Computed values

FePt₂Ga (space group I4/mmm) | DFT-PBEsol | bulk modulus K 219 GPa
Ba₂HfZrSb₄ (space group P2/m) | PET-MAD-S 1.6 (machine-learned potential) | bulk modulus K 50 GPa
BeHgZn₂Te₄ (space group R3m) | DFT-PBEsol | bulk modulus K 49 GPa
Ca₂FeRu₃Si₂P₂ (space group Ima2) | PET-OMat-S (machine-learned potential) | bulk modulus K 112 GPa
Sc6PtSe2 (space group P-62m) | PET-OMAD-S (machine-learned potential) | bulk modulus K 79 GPa
AgCeCu₂ (space group P6₃/mmc) | MACE-MPA-0 (machine-learned potential) | bulk modulus K 67 GPa
wurtzite indium monophosphide | DFT-PBEsol | bulk modulus K 67 GPa [experiment: InP (cubic, F-43m): bulk modulus = 71 GPa]
Mg₄SSe₃ (space group Pmm2) | DFT-r2SCAN | bulk modulus K 52 GPa
Ti4RhCu (space group Cmmm) | PET-MAD-S 1.6 (machine-learned potential) | bulk modulus K 134 GPa
Co₄Ga₃Ge (space group R-3m), using the Co₄Ga₃Sn cell parameters | DFT-r2SCAN | bulk modulus K 126 GPa
Ge2Si5C5Sn2 (space group R3m) | MACE-MPA-0 (machine-learned potential) | bulk modulus K 112 GPa
TiRu₂MoN₄ (space group P-3m1) | SevenNet-0 (machine-learned potential) | bulk modulus K 372 GPa
Hf₂FeSi (space group I-4m2) | MACE-MPA-0 (machine-learned potential) | bulk modulus K 135 GPa
InCdTiCl₆ (space group P312) | SevenNet-l3i5 (machine-learned potential) | bulk modulus K 17 GPa
In6Ga2N (space group Fm-3m), on the lattice of Sc6Ga2N | DFT-HSE06 | bulk modulus K 111 GPa
cubic Laves phase ZrCo₂ | MACE-MPA-0 (machine-learned potential) | bulk modulus K 167 GPa [experiment: bulk modulus = 153 GPa]